{"formula": "amorphous Ga-Zn oxide (Ga:Zn = 1:2)", "case": "Zn atom (neighbours O at 1.93, 1.96, 2.03 and 2.17 Å; nearest metal Zn at 3.02 Å; 4.6 Å from the defect) at an O vacancy (charge +1; the missing O was bonded to 4 Zn; nearest metals Zn at 1.8 Å, Zn at 2.0 Å, Zn at 2.1 Å, Ga at 2.9 Å and Zn at 3.0 Å)", "xc": "LAK on r²SCAN geometries", "remark": "not checked against measurements; a learned potential made the glass; the isotropic part lacks core polarization; this form is never the stable one in HSE06", "⁶⁷Zn isotropic hf coupling [MHz]": 13.1, "zinc-67 principal hyperfine parameter A of smallest magnitude [MHz]": 12.3, "principal ⁶⁷Zn hyperfine coupling constant of intermediate magnitude [MHz]": 12.8, "⁶⁷Zn hyperfine coupling A_zz (largest-magnitude principal value) [MHz]": 14.1}
{"formula": "amorphous GaZnO_x (Ga/Zn = 1/1)", "case": "Zn atom (neighbours O at 1.98, 2.00, 2.05 and 2.16 Å; H at 1.76 Å; nearest metal Ga at 3.05 Å; 1.76 Å from the defect) at interstitial H (charge 0; as H on metal; nearest metals Zn at 1.8 Å, Ga at 2.6 Å, Ga at 2.7 Å, Ga at 2.8 Å and Ga at 2.9 Å)", "xc": "HSE06 on r²SCAN geometries", "remark": "a learned potential made the glass; the isotropic part lacks core polarization; this form is never the stable one in HSE06", "⁶⁷Zn isotropic hf coupling [MHz]": 0.9, "zinc-67 principal hyperfine parameter A of smallest magnitude [MHz]": -2.6, "principal ⁶⁷Zn hyperfine coupling constant of intermediate magnitude [MHz]": -14.5, "⁶⁷Zn hyperfine coupling A_zz (largest-magnitude principal value) [MHz]": 19.6}
{"formula": "amorphous GaZnO_x (Ga/Zn = 1/5)", "case": "Zn atom (neighbours O at 1.93, 1.98, 1.98 and 1.99 Å; nearest metal Zn at 2.89 Å; 4.16 Å from the defect) at interstitial H (charge 0; as H on metal; nearest metals Zn at 1.7 Å, Zn at 1.8 Å, Zn at 3.1 Å, Zn at 3.3 Å and Ga at 3.3 Å)", "xc": "r²SCAN", "remark": "a learned potential made the glass; the structure isn't a minimum in HSE06; the isotropic part lacks core polarization; this form is never the stable one in HSE06", "⁶⁷Zn isotropic hf coupling [MHz]": -16.6, "zinc-67 principal hyperfine parameter A of smallest magnitude [MHz]": -13.2, "principal ⁶⁷Zn hyperfine coupling constant of intermediate magnitude [MHz]": -16.3, "⁶⁷Zn hyperfine coupling A_zz (largest-magnitude principal value) [MHz]": -20.2}
{"formula": "amorphous GaZnO_x (Ga/Zn = 2/1)", "case": "Zn atom (neighbours O at 1.99, 2.02 and 2.04 Å; H at 1.71 Å; nearest metal Zn at 2.90 Å; 1.71 Å from the defect) at an O vacancy holding one H (charge 0; as H on metal; the missing O was bonded to 2 Ga and 2 Zn; nearest metals Ga at 1.9 Å, Zn at 2.1 Å, Ga at 2.1 Å, Zn at 3.2 Å and Ga at 3.2 Å)", "xc": "r²SCAN", "remark": "not checked against measurements; a learned potential made the glass; the isotropic part lacks core polarization; this form is never the stable one in HSE06", "⁶⁷Zn isotropic hf coupling [MHz]": 47.4, "zinc-67 principal hyperfine parameter A of smallest magnitude [MHz]": 44.3, "principal ⁶⁷Zn hyperfine coupling constant of intermediate magnitude [MHz]": 45.4, "⁶⁷Zn hyperfine coupling A_zz (largest-magnitude principal value) [MHz]": 52.5}
{"formula": "amorphous InZnO_x (In/Zn = 1/3)", "case": "Zn atom (neighbours O at 1.93, 1.95 and 1.98 Å; nearest metal Zn at 2.85 Å; 1.58 Å from the defect) at an O vacancy (charge +1; the missing O was bonded to 1 In and 3 Zn; nearest metals Zn at 1.6 Å, In at 2.1 Å, Zn at 2.1 Å, Zn at 2.5 Å and Zn at 3.1 Å)", "xc": "HSE06 on r²SCAN geometries", "remark": "not checked against measurements; a learned potential made the glass; it may ionize in a larger cell; the isotropic part lacks core polarization; this form is never the stable one in HSE06", "⁶⁷Zn isotropic hf coupling [MHz]": 158, "zinc-67 principal hyperfine parameter A of smallest magnitude [MHz]": 150, "principal ⁶⁷Zn hyperfine coupling constant of intermediate magnitude [MHz]": 151, "⁶⁷Zn hyperfine coupling A_zz (largest-magnitude principal value) [MHz]": 172}
{"formula": "amorphous oxide with a metal composition of In:Ga:Zn = 1:3:6", "case": "Zn atom (neighbours O at 1.93, 1.98, 2.02 and 2.19 Å; H at 1.80 Å; nearest metal Zn at 2.85 Å; 1.8 Å from the defect) at interstitial H (charge 0; as H on metal; nearest metals Zn at 1.8 Å, Zn at 1.8 Å, Ga at 2.4 Å, Ga at 2.7 Å and Zn at 3.0 Å)", "xc": "r²SCAN", "remark": "a learned potential made the glass; the structure isn't a minimum in HSE06; the isotropic part lacks core polarization; this form is never the stable one in HSE06", "⁶⁷Zn isotropic hf coupling [MHz]": -34.6, "zinc-67 principal hyperfine parameter A of smallest magnitude [MHz]": -21.6, "principal ⁶⁷Zn hyperfine coupling constant of intermediate magnitude [MHz]": -38.2, "⁶⁷Zn hyperfine coupling A_zz (largest-magnitude principal value) [MHz]": -43.9}
{"formula": "amorphous In-Zn oxide (In:Zn = 1:5)", "case": "Zn atom (neighbours O at 1.86, 1.91, 1.98 and 2.09 Å; H at 1.81 Å; nearest metal In at 2.90 Å; 1.81 Å from the defect) at interstitial H (charge 0; as H on metal; nearest metals Zn at 1.8 Å, In at 2.0 Å, Zn at 2.8 Å, Zn at 2.9 Å and Zn at 3.0 Å)", "xc": "LAK on r²SCAN geometries", "remark": "a learned potential made the glass; the structure isn't a minimum in HSE06; the isotropic part lacks core polarization; this form is never the stable one in HSE06", "⁶⁷Zn isotropic hf coupling [MHz]": -51.8, "zinc-67 principal hyperfine parameter A of smallest magnitude [MHz]": -36.8, "principal ⁶⁷Zn hyperfine coupling constant of intermediate magnitude [MHz]": -51.2, "⁶⁷Zn hyperfine coupling A_zz (largest-magnitude principal value) [MHz]": -67.3}
{"formula": "amorphous-phase InGaZnO4", "case": "Zn atom (neighbours O at 1.96, 2.00, 2.01 and 2.07 Å; nearest metal In at 2.95 Å; 2.26 Å from the defect) at an O vacancy holding one H (charge 0; as H on metal; the missing O was bonded to 2 In, 1 Ga and 1 Zn; nearest metals Ga at 2.1 Å, In at 2.2 Å, Zn at 2.3 Å, In at 2.3 Å and Zn at 3.3 Å)", "xc": "r²SCAN", "remark": "not checked against measurements; a learned potential made the glass; the structure isn't a minimum in HSE06; it may ionize in a larger cell; the isotropic part lacks core polarization; this form is never the stable one in HSE06", "⁶⁷Zn isotropic hf coupling [MHz]": 22.1, "zinc-67 principal hyperfine parameter A of smallest magnitude [MHz]": 18.7, "principal ⁶⁷Zn hyperfine coupling constant of intermediate magnitude [MHz]": 19.5, "⁶⁷Zn hyperfine coupling A_zz (largest-magnitude principal value) [MHz]": 28.0}
{"formula": "amorphous oxide with a metal composition of In:Ga:Zn = 1:1:2", "case": "Zn atom (neighbours O at 1.95, 1.98, 2.04 and 2.10 Å; nearest metal Zn at 2.85 Å; 3.1 Å from the defect) at an O vacancy holding one H (charge 0; as H on metal; the missing O was bonded to 1 In and 2 Zn; nearest metals In at 1.6 Å, Zn at 2.2 Å, Zn at 2.4 Å, Zn at 3.1 Å and Ga at 3.4 Å)", "xc": "HSE06 on r²SCAN geometries", "remark": "not checked against measurements; a learned potential made the glass; it may ionize in a larger cell; the isotropic part lacks core polarization; this form is never the stable one in HSE06", "⁶⁷Zn isotropic hf coupling [MHz]": 5.1, "zinc-67 principal hyperfine parameter A of smallest magnitude [MHz]": 4.9, "principal ⁶⁷Zn hyperfine coupling constant of intermediate magnitude [MHz]": 5.0, "⁶⁷Zn hyperfine coupling A_zz (largest-magnitude principal value) [MHz]": 5.4}
{"formula": "amorphous oxide with a metal composition of In:Ga:Zn = 1:3:2", "case": "Zn atom (neighbours O at 1.95, 1.97, 2.05 and 2.43 Å; nearest metal Ga at 2.70 Å; 1.87 Å from the defect) at an O vacancy holding one H (charge 0; as H on metal; the missing O was bonded to 2 Ga and 1 Zn; nearest metals Ga at 1.7 Å, Zn at 1.9 Å, Ga at 1.9 Å, Ga at 2.9 Å and Zn at 3.5 Å)", "xc": "LAK on r²SCAN geometries", "remark": "not checked against measurements; a learned potential made the glass; the isotropic part lacks core polarization; this form is never the stable one in HSE06", "⁶⁷Zn isotropic hf coupling [MHz]": 156, "zinc-67 principal hyperfine parameter A of smallest magnitude [MHz]": 144, "principal ⁶⁷Zn hyperfine coupling constant of intermediate magnitude [MHz]": 145, "⁶⁷Zn hyperfine coupling A_zz (largest-magnitude principal value) [MHz]": 178}
{"formula": "amorphous oxide with a metal composition of In:Ga:Zn = 1:1:4", "case": "Zn atom (neighbours O at 2.02, 2.02, 2.02 and 2.02 Å; nearest metal Zn at 2.83 Å; 4.18 Å from the defect) at interstitial H (charge 0; as H on metal; nearest metals Zn at 1.8 Å, Zn at 1.9 Å, Zn at 2.9 Å, Zn at 2.9 Å and Ga at 3.2 Å)", "xc": "r²SCAN", "remark": "a learned potential made the glass; the isotropic part lacks core polarization; this form is never the stable one in HSE06", "⁶⁷Zn isotropic hf coupling [MHz]": -5.0, "zinc-67 principal hyperfine parameter A of smallest magnitude [MHz]": -4.6, "principal ⁶⁷Zn hyperfine coupling constant of intermediate magnitude [MHz]": -4.8, "⁶⁷Zn hyperfine coupling A_zz (largest-magnitude principal value) [MHz]": -5.7}
{"formula": "amorphous In-Ga-Zn oxide (In:Ga:Zn = 2:1:2)", "case": "Zn atom (neighbours O at 1.84, 1.87 and 2.16 Å; nearest metal Zn at 2.81 Å; 2.08 Å from the defect) at an O vacancy (charge +1; the missing O was bonded to 1 In and 3 Zn; nearest metals Zn at 1.5 Å, Zn at 2.1 Å, In at 2.5 Å, Zn at 3.5 Å and Ga at 3.6 Å)", "xc": "LAK on r²SCAN geometries", "remark": "not checked against measurements; a learned potential made the glass; it may ionize in a larger cell; the isotropic part lacks core polarization; this form is never the stable one in HSE06", "⁶⁷Zn isotropic hf coupling [MHz]": 56.6, "zinc-67 principal hyperfine parameter A of smallest magnitude [MHz]": 47.1, "principal ⁶⁷Zn hyperfine coupling constant of intermediate magnitude [MHz]": 53.1, "⁶⁷Zn hyperfine coupling A_zz (largest-magnitude principal value) [MHz]": 69.7}
{"formula": "amorphous In-Zn oxide (In:Zn = 1:1)", "case": "Zn atom (neighbours O at 1.88, 1.90, 1.94 and 2.22 Å; H at 1.85 Å; nearest metal Zn at 2.88 Å; 1.85 Å from the defect) at interstitial H (charge 0; as H on metal; nearest metals Zn at 1.8 Å, Zn at 1.8 Å, In at 3.6 Å, In at 3.6 Å and Zn at 3.6 Å)", "xc": "r²SCAN", "remark": "a learned potential made the glass; the isotropic part lacks core polarization; this form is never the stable one in HSE06", "⁶⁷Zn isotropic hf coupling [MHz]": -44.5, "zinc-67 principal hyperfine parameter A of smallest magnitude [MHz]": -28.3, "principal ⁶⁷Zn hyperfine coupling constant of intermediate magnitude [MHz]": -49.4, "⁶⁷Zn hyperfine coupling A_zz (largest-magnitude principal value) [MHz]": -55.7}
{"formula": "amorphous oxide with a metal composition of In:Ga:Zn = 5:1:6", "case": "Zn atom (neighbours O at 1.88, 1.90 and 1.92 Å; nearest metal Zn at 3.00 Å; 2.13 Å from the defect) at an O vacancy (charge +1; the missing O was bonded to 1 In, 1 Ga and 1 Zn; nearest metals Ga at 1.8 Å, Zn at 2.1 Å, In at 2.4 Å, Zn at 3.3 Å and Zn at 3.8 Å)", "xc": "LAK on r²SCAN geometries", "remark": "not checked against measurements; a learned potential made the glass; it may ionize in a larger cell; the isotropic part lacks core polarization; this form is never the stable one in HSE06", "⁶⁷Zn isotropic hf coupling [MHz]": 8.8, "zinc-67 principal hyperfine parameter A of smallest magnitude [MHz]": 4.8, "principal ⁶⁷Zn hyperfine coupling constant of intermediate magnitude [MHz]": 5.8, "⁶⁷Zn hyperfine coupling A_zz (largest-magnitude principal value) [MHz]": 15.8}